Calculated properties

ZnTiF6 (zinc fluorotitanate) (No. 148) / r²SCAN+U+rVV10 / volume: 12.2 Å³ per atom